First-principles data

Q³ α-cristobalite SiO₂(101) surface (4.9 SiOH nm⁻²), band of the Si-O stretch of OH bonded to Hf and Si (one mode per cell) at the reacting site before the step O-Hf(NEtMe)(OH)2* + H2O → O-Hf(OH)3* + HNEtMe (earlier: Hf(NEtMe)4 binds at O-H and loses NEtMe as HNEtMe, then H2O replaces the grafted group's NEtMe with OH, releasing HNEtMe (twice)), in-plane cell area of 1.6 nm²
functional: rev-vdW-DF2
bond length averaged over the stretching bonds: 1.675 Å

aqueous [Ti(C5H7O2)(H2O)4]²⁺, octahedral, doublet, ligand bound by 2 carbonyl O; ligand, in any protonation state: acetylacetonate
functional: ωB97M-V/SMD//B3LYP-D4 with no outer waters
IAO charge on Ti: 1.44 e
intrinsic atomic orbital charge on the acetylacetonate ligand: -0.27 e
IAO charge per coordinated H2O (avg.): 0.21 e
net atomic charge of the most positive H from IAO population analysis: 0.447 e
unpaired spin population on the Ti atom: 0.97

the reaction CoH(tmeda)Cl* → Co(tmeda)Cl* + H* on Co(0001), tmeda: tetramethylethylenediamine
functional: harmonic transition-state theory on r2SCAN+rVV10//rev-vdW-DF2
remark: the same calculation in rev-vdW-DF2 missed its lab check on barriers; only an estimate, as no saddle converged
log10 k_fwd (s⁻¹) at 200 °C: 7.6
log10 k_fwd (s⁻¹) at 300 °C: 8.5
log10 k_fwd (s⁻¹) at 400 °C: 9.1

second transition state in the aqueous oxidation of the Si-Ge bond of SiH3-GeH3 (a cluster model of SiGe) by H2O2 with HF, 3 further explicit waters, etchant at 1 mol/L, its parts already together, multistep oxidation; at this point: Ge-O forms, Si-Ge breaks, O-O breaks and 2 H transfers
functional: ωB97M-V/SMD//B3LYP-D4
bond order (Wiberg) of the Si–Ge linkage to the departing fragment: 0.75
intrinsic atomic orbital partial charge on the central silicon atom: 0.66 e
IAO charge q(Ge) of the leaving atom: 0.16 e